First-principles data

When YScIn2N4 (space group P4mm) is calculated with DFT-r2SCAN, the hole mass (harmonic mean over directions) is 0.741 m_e. We ran DFT-PBE on NaTaN2 (space group R-3m) (remark: doubtful) and found that its hole mass (harmonic mean over directions) is 0.354 m_e.